{"compound": "gaseous BMe2(CH2Ph)", "system": "name: (benzyl)dimethylborane", "method": "binary-encounter-Bethe (BEB) theory on G0W0 levels//ωB97X-D3(BJ)", "remark": "not checked against measurements", "k_iz (Maxwellian, T_e = 2 eV) [m³/s]": 7.8e-16, "k_iz (Maxwellian, T_e = 3 eV) [m³/s]": 5.8e-15, "k_iz (Maxwellian, T_e = 5 eV) [m³/s]": 3.6e-14, "k_iz (Maxwellian, T_e = 10 eV) [m³/s]": 1.8e-13}
{"compound": "transition state in the aqueous oxidation of the Si-Si bond of SiH2-SiH2 in the ring SiH2(SiH2)5 (a cluster model of amorphous silicon) by peracetic acid", "system": "3 further explicit waters, etchant at 1 mol/L, one-step oxidation; at this point: 2 Si-O bonds form, Si-Si breaks, O-O breaks and 4 H transfers", "method": "B3LYP-D4/C-PCM", "length of the Si–Si bond to the leaving group [Å]": 2.431, "imaginary frequency magnitude [cm^-1]": 488, "Si···O distance for the bond being formed [Å]": 1.826, "angle of the bond being formed to the leaving-group bond [°]": 73}
{"compound": "reaction C2* → 2 C* on Al/Co-terminated CoAl(110) precovered with 6.6 AlCl per nm²", "system": "lateral cell area: 0.91 nm²", "method": "harmonic transition-state theory on optB88-vdW//rev-vdW-DF2", "remark": "the same calculation in rev-vdW-DF2 missed its lab check on clean surfaces' barriers", "log10(k_1/s⁻¹), forward step, T = 200 °C": -11.8, "log10(k_1/s⁻¹), forward step, T = 300 °C": -7.5, "log10(k_1/s⁻¹), forward step, T = 400 °C": -4.5, "log10(k_rev/s⁻¹) at 300 °C, per site at unit coverages": -6.9}
{"compound": "Si3H8* → SiH3SiH2* + SiH3* on Cp-precovered (1.9 nm⁻²) Co/Si-terminated CoSi(100)", "system": "lateral cell area: 1.56 nm²", "method": "rev-vdW-DF2", "remark": "this method missed its lab check on clean surfaces' barriers; an adsorbate has partly split; an adsorbed state may be short-lived; it may split as it lands", "forward activation barrier from the adsorbed reactant [eV]": 0.41}
{"compound": "NiSi2", "space_group": "No. 225", "system": "vacancy-mediated migration of potassium, replacing silicon, with a silicon-site vacancy as its partner", "method": "PBEsol on r²SCAN geometries", "remark": "not checked against measurements; activation energies built on it missed their lab check", "migration energy for three-dimensional diffusion [eV]": 2.27, "highest saddle-point energy for solute jumps, relative to the most stable solute–vacancy pair [eV]": 2.27}
{"compound": "Ni(s)", "space_group": "Fm-3m", "system": "etch reaction Ni(s) + 2 HCl(g) + 2 N2H4(g) → NiCl2(N2H4)2(g) + H2(g)", "method": "r²SCAN+rVV10", "remark": "another spin state is close in energy", "overall reaction energy per removed atom [eV]": -1.81}
{"compound": "an extra Ge atom in amorphous Zr2Al2O7", "system": "charge +3, Fermi level at mid-gap, mean over cells' lowest sites", "method": "HSE06 on r²SCAN geometries", "remark": "not checked against measurements; a learned potential made the glass", "solution energy relative to a free Ge atom [eV]": -2.13}
{"compound": "V_N–2H complex near the Al2SiO5/GaN(0001) interface", "system": "interface 1 (Al2SiO5 on Ga-polar GaN(0001)), 1.5 Å into the GaN", "method": "HSE06", "remark": "one site in one model; the defect moves or rebonds away from this site; its depth differs with its charge; not checked against measurements", "binding energy of 2 H relative to free atoms (positive = bound), in charge state +1 before and after [eV]": 4.43}
{"compound": "α-cristobalite SiO2(101) with 4.9 single silanols per nm²", "system": "band of the symmetric C-H stretch of CH3 bonded to N (2 modes per cell) at the reacting site before the step O-Hf(C5H5)(NMe2)(OH)* + H2O → O-Hf(C5H5)(OH)2* + HNMe2 (earlier: HfCp(NMe2)3 binds at O-H and loses NMe2 as HNMe2, then H2O replaces the grafted group's NMe2 with OH, releasing HNMe2), 1.6 nm² cell", "method": "r²SCAN+rVV10", "remark": "not checked against measurements", "infrared band strength per cell for out-of-plane polarisation [km/mol]": 73}
{"compound": "unpassivated germanium (100) in the p(2×2) tilted-dimer structure", "system": "C atom (bonded to H and 2 C; one of 4 alike) of intact adsorbed benzotriazole, θ = 0.78 nm⁻²", "method": "r²SCAN+rVV10", "carbon–hydrogen bond length [Å]": 1.08, "shortest C–C bond length [Å]": 1.38, "longest C–C bond length [Å]": 1.40, "Δz above the uppermost heavy atom of the adsorbate-free surface [Å]": 2.8}
{"compound": "the aqueous equilibrium [Au(C2HO4)(H2O)3]²⁺ ⇌ [Au(C2O4)(H2O)2]⁺ + H2O + H⁺", "system": "ligand, in any protonation state: oxalate", "method": "r²SCAN-D4/SMD//B3LYP-D4 with no outer waters and a literature proton hydration energy", "remark": "the same calculation in ωB97M-V/SMD missed its lab check; the method's mean absolute error on like measurements is 4.0 log units", "pK_a at 25 °C": -20.4}
{"compound": "N on O's site near the interface of amorphous SiO2 on amorphous InGaZnO4", "system": "6.5 Å into the amorphous InGaZnO4 from interface 1, at a site bonded to 1 Ga + 1 In + 1 Zn", "method": "HISS", "remark": "one site in one model; shallow levels aren't counted; includes a wider rearrangement of the stack; a lower state of another sort isn't counted; a more oxidized form may be more stable", "stable charge state at the a-InGaZnO4 VBM [e]": 5, "stable charge q with the Fermi energy at the amorphous InGaZnO4 conduction-band edge [e]": -1}
{"compound": "Sn diffusion along the Σ11 symmetric tilt grain boundary of fcc Rh with boundary plane (113) and tilt axis [1-10]", "method": "PBEsol", "remark": "the same calculation in r2SCAN missed its lab check", "energy difference between substitutional Sn and the most stable state of Sn there [eV]": 0.00, "energy of substitutional Sn paired with an Rh-site vacancy, relative to the lowest-energy Sn state there [eV]": 1.13}
{"compound": "gaseous ZnEt(iBu)", "system": "name: ethyl(isobutyl)zinc", "method": "G0W0@ωB97X-D3(BJ)//ωB97X-D3(BJ)", "remark": "not checked against measurements", "electron binding energy of occupied level 14, numbered downward from the highest with degenerate levels taken together [eV]": 16.4, "electron binding energy of occupied level 15, numbered downward from the highest with degenerate levels taken together [eV]": 18.4, "electron binding energy of occupied level 16, numbered downward from the highest with degenerate levels taken together [eV]": 19.7, "electron binding energy of occupied level 17, numbered downward from the highest with degenerate levels taken together [eV]": 21.4, "electron binding energy of occupied level 18, numbered downward from the highest with degenerate levels taken together [eV]": 22.3, "electron binding energy of occupied level 19, numbered downward from the highest with degenerate levels taken together [eV]": 23.5}
{"compound": "Zn2SnO4 (P4122) with Sb on 3.12% of the Zn sites (7.7×10²⁰ cm⁻³)", "system": "periodic array of neutral dopants, site beside 4 O, at the undoped r2SCAN lattice, site symmetry 2, no spin-orbit coupling", "method": "LAK on r²SCAN geometries", "remark": "the same calculation in HSE06 missed its lab check", "optical effective mass along the c axis (undoped host, rigid bands, same electron concentration) [m_e]": 0.403, "m_opt,⊥c (undoped host, RBA, matched electron concentration) [m_e]": 0.398}
{"compound": "amorphous form of In2O3", "system": "O atom (of a hydroxyl; neighbours In at 2.19 Å (which has 5 O), In at 2.31 Å (6 O), In at 2.47 Å (5 O); H at 0.974 Å; 0.97 Å from the defect) at interstitial H (charge +1; as a hydroxyl; nearest metals In at 2.6 Å, In at 2.7 Å, In at 3.1 Å, In at 3.3 Å and In at 3.4 Å), spectral broadening 1 eV, measured ZnO peak used as the energy calibration standard", "method": "r²SCAN with a full core hole", "remark": "such values missed their lab check; a learned potential made the glass; includes a lasting rearrangement of the glass", "O K-edge XANES onset energy at σ = 0.25 Mb [eV]": 533.09, "O K-edge XAS intensity-weighted average energy (IWAE, 528–548 eV) [eV]": 539.17, "location of the 1st of 2 maxima in the O K-edge absorption cross-section [eV]": 535.1, "absorption peak position E_peak at the O K edge (peak 2 of 2) [eV]": 538.3}
{"compound": "cubic ZnSe", "system": "phosphorus-for-selenium substitution, -1 charge state, excluding phonon scattering by free carriers", "method": "r²SCAN + T-matrix and Boltzmann transport", "remark": "this method missed its lab check on dopants that give free carriers; the defect's scattering is probably a little low", "defect concentration n_d that lowers κ_L by 10% at room temperature [per cm³]": 8.6e+19}
{"compound": "Zn-on-Al substitutional defect near the amorphous Al2O3/amorphous In3GaZn2O8 heterointerface", "system": "2.3 Å into the amorphous Al2O3 from interface 2, at a site bonded to 4 O, Fermi level at the VBM of amorphous In3GaZn2O8, against hcp Zn and fcc Al", "method": "HSE06", "remark": "one site in one model; a hybrid's energy for a metal is a doubtful reference; not checked against measurements", "E_f (q = 0) [eV]": 6.06, "E_f (q = -1) [eV]": 6.69}
{"compound": "bare Al(111) slab", "system": "C atom (in C2H5; bonded to 2 H and C, and to Al of the surface; one of 2 alike) of the adsorbed product of the step ZnEt* → Zn* + Et* (earlier: ZnEt2 dissociates at its bond to Et), θ = 0.91 nm⁻²", "method": "r²SCAN ΔSCF on r²SCAN+rVV10 geometries", "remark": "not checked against measurements; the product may have lower forms", "ΔBE (C 1s, adsorbate-free surface WF added) vs. C bonded to 3 H and C in DEZn gas [eV]": -3.07, "initial-state part of the C 1s shift (relative to C bonded to 3 H and C in gaseous ZnEt2, after adding the adsorbate-free surface's work function) [eV]": -0.14, "final-state (screening) part of the C 1s shift (relative to C bonded to 3 H and C in gaseous ZnEt2, after adding the adsorbate-free surface's work function) [eV]": -2.93}
{"compound": "reaction VOCl3(g) + SiH2Cl2(g) → VO(SiHCl2)Cl2(g) + HCl(g)", "method": "CCSD(T)//ωB97X-D3(BJ)", "remark": "not checked against measurements; a species has a lower, rearranged form", "Δ_rH(298 K) [kJ mol⁻¹]": 97.0}
{"compound": "β-Ga2O3", "system": "complex of a beryllium-for-gallium substitution and an oxygen monovacancy, lowest formation energy configuration for each q", "method": "r2SCAN", "remark": "not checked against measurements", "lowest eigenvalue of the elastic dipole tensor in charge state -1, with the Fermi level at the VBM (positive for lattice expansion) [eV]": -12.5, "median eigenvalue of P_ij for q = -1 and E_F = E_v (positive = lattice expansion) [eV]": -2.4, "P_max(q = -1, E_F = E_VBM), largest eigenvalue of the elastic dipole tensor (positive = expansion) [eV]": 2.9}
{"compound": "thermal ALD of Ni2Si on Ni-terminated δ-Ni2Si(100) (axes b < a < c) from Ni(dmap)2, then SiH3N(CH3)2", "system": "doses: 10 Pa for 2 s then 100 Pa for 10 s, with 5 s purges, dmap: 1-dimethylamino-2-propoxide", "method": "a mean-field microkinetic model on optB88-vdW//rev-vdW-DF2 (worse than guessing on published processes)", "remark": "this model missed its lab check; growth from the precursor alone may be false; the model has no sink for the precursor's carbon, so any that stays limits growth; saturation is unsure, as dense layers rebuild the surface; no growth of Ni2Si, with solid SiO2 favoured; that may be false, as this functional puts deposition too far uphill", "net growth per cycle (GPC) of Si at 300 °C [atoms/nm²]": 0.00}
{"compound": "amorphous indium gallium zinc oxide with an atomic ratio of In:Ga:Zn = 4:1:1", "system": "In atom (bonded to 6 O; 2.87 Å from the defect) at interstitial H (charge +1; as a hydroxyl; nearest metals In at 2.7 Å, Zn at 2.7 Å, Zn at 2.8 Å, In at 2.8 Å and In at 2.9 Å)", "method": "r2SCAN", "remark": "such values missed their lab check, which had only other elements; a learned potential made the glass", "C_Q (e²qQ/h) of ¹¹⁵In [MHz]": 264, "η_Q": 0.54}
{"compound": "substitutional P on the Al site at the Σ5(210)[001] symmetric tilt grain boundary of CsCl-type RuAl", "system": "solute coverage of 2.51 nm⁻²", "method": "LAK + Landauer transport", "remark": "the same calculation in r2SCAN missed its lab check on pure metals' clean boundaries; may not be converged", "solute contribution to the specific grain boundary resistance [fΩ m²]": 0.53, "AR [fΩ m²]": 2.48, "mean electron reflectivity [%]": 76.7, "specific Landauer conductance (per unit area) [×10¹⁵ S/m²]": 0.3096}